Computed values

Ca2BeN2 (C2/m) was studied in an estimate of the branch point (r2SCAN), where its branch-point energy relative to the valence band maximum equals 1.26 eV.